DFT results

We ran hybrid DFT (HSE06) on Na2Mg2Si2O7 (space group #162) and found that its ΔH_f is -2.66 eV atom⁻¹.

When NiAu2F8 (space group C2/m) is calculated with rVV10, the ΔH_f is -1.33 eV atom⁻¹.